Calculated properties

Compound, Symmetry, Case, Theory, Single-axis r.m.s. atomic displacement √⟨u²⟩ of Ge at T = 298 K (r2SCAN with van der Waals correction) [Å]
Hf2BeGeTe, P-6m2, element: Ge, "r2SCAN+rVV10, harmonic", 0.061